Within r2SCAN, Nb7SeS [C2/m] is found to have a density of 7.68 g/cm³, an energy above competing phases of 21 meV/atom, a cohesive energy of 6.07 eV/atom and a states at Fermi level of 0.70 per eV per atom. Within r2SCAN, LiZr3Zn4 [Im-3m] is found to have a density of 6.29 g/cm³, an energy above competing phases of 73 meV/atom, a cohesive energy of 3.30 eV/atom and a states at Fermi level of 0.89 per eV per atom. Within r2SCAN, BaRu2B2 [I4/mmm] is found to have a density of 6.63 g/cm³, an energy above competing phases of -43 meV/atom, a cohesive energy of 5.77 eV/atom and a states at Fermi level of 0.48 per eV per atom. Within r2SCAN, Ba2CaO2F2 [I4/mmm] is found to have a density of 4.80 g/cm³, an energy above competing phases of 154 meV/atom and a cohesive energy of 5.29 eV/atom.